Q: What does SevenNet-l3i5+D3(BJ) (machine-learned potential) give for InScO2 (Ima2)?
A: The volume per atom is 17 Å³ per atom.

Q: What does r²SCAN give for AgAl2SiSr (Imm2, no. 44)?
A: The volume per atom is 21 Å³ per atom.

Task: estimate the GGA-PBEsol result for Co8Mn4PbSn3 (Pm-3m, no. 221).
Answer: volume per atom 13 Å³ per atom

Q: What does MACE-MPA-0 (machine-learned potential) give for MgO8Sb2SrZn (P3, no. 143)?
A: The volume per atom is 18 Å³ per atom.

Task: estimate the PET-OMat-S (machine-learned potential) result for CoGe4Ni2Pt (Pm, no. 6).
Answer: volume per atom 14 Å³ per atom

Task: estimate the PET-OMAD-S (machine-learned potential) result for AgMo6 (Fmmm, no. 69).
Answer: volume per atom 15 Å³ per atom

Task: estimate the r²SCAN result for Sc3C (R-3m).
Answer: volume per atom 20 Å³ per atom

Task: estimate the GGA-PBEsol result for Ba2O6SeZn (Fm-3m, no. 225).
Answer: volume per atom 13 Å³ per atom

Task: estimate the r²SCAN result for AgAsOTh (P4/nmm, no. 129).
Answer: volume per atom 18 Å³ per atom

Q: What does r²SCAN+SOC give for CaLaS2 (P4/mmm)?
A: The volume per atom is 24 Å³ per atom.

Q: What does MACE-MPA-0 (machine-learned potential) give for Co5Cu7 (Cmmm, no. 65)?
A: The volume per atom is 11 Å³ per atom.

Q: What does LDA+U give for BaMnO6SrZr (F-43m, no. 216) (remark: not the ground state)?
A: The volume per atom is 12 Å³ per atom.